Task: estimate the DFT (PBEsol) result for PdBa2 (I4_1/amd).
Answer: D_calc 4.95 g/cm³ and density of states at the Fermi energy 0.57 per eV per atom

Task: estimate the r2SCAN meta-GGA result for Sn4AlGaRb2 (Cc).
Answer: D_calc 5.02 g/cm³, energy relative to competing phases 75 meV atom⁻¹ and crystal binding energy relative to isolated atoms 2.78 eV/atom

Task: estimate the r2SCAN meta-GGA result for Gd2Fe3Ni7 (Cmmm).
Answer: D_calc 8.84 g/cm³, energy relative to competing phases 30 meV atom⁻¹, crystal binding energy relative to isolated atoms 4.77 eV/atom and density of states at the Fermi energy 0.75 per eV per atom

Task: estimate the r2SCAN+rVV10 result for Y5AsTe4 (I4/mmm).
Answer: D_calc 6.09 g/cm³, energy relative to competing phases 35 meV atom⁻¹, crystal binding energy relative to isolated atoms 5.11 eV/atom and density of states at the Fermi energy 0.40 per eV per atom